DFT results

Calculations on the gas-phase dissociative electron attachment e⁻ + SnFBr2 → SnFBr + Br⁻ with CCSD(T)//ωB97X-D3(BJ) (remark: not checked against measurements) yield a thermodynamic threshold (T = 0 K) of -2.05 eV. With CCSD(T)//ωB97X-D3(BJ), we obtain for the gas-phase dissociative ionization e⁻ + GaCl(NEtMe) → GaCl + NEtMe⁺ (rearranged) + 2 e⁻ (remark: not checked against measurements) a thermodynamic threshold (T = 0 K) of 6.11 eV. With CCSD(T)//ωB97X-D3(BJ), we obtain for the SeF₂⁻ + O dissociation channel of electron attachment to an isolated SeOF₂ molecule (remark: not checked against measurements) a thermodynamic threshold (T = 0 K) of 2.52 eV. Calculations on the gas-phase dissociative ionization e⁻ + HfFCl2 → HfFCl⁺ + Cl + 2 e⁻ with r2SCAN-D4//ωB97X-D3(BJ) (remark: not checked against measurements) yield a thermodynamic threshold (T = 0 K) of 12.81 eV.